First-principles data

At the PBEsol on HSE06 geometries level, C on O's site next to a vacancy of O in α-Al2O3 (space group R-3c) (charge -1, spin 1/2, about C1 symmetry) shows a net spin on all the Al atoms of 0.56 electrons, a net spin on all the C atoms of 0.19 electrons and a net spin on all the O atoms of 0.24 electrons.

According to DD-PBE0 on HSE06 geometries, C<sub>N</sub> in wurtzite aluminum nitride (+1 charge state, S = 1, near-C1 symmetry) has a net spin on all the Al atoms of 0.21 electrons, a net spin on all the C atoms of 1.24 electrons and a net spin on all the N atoms of 0.55 electrons.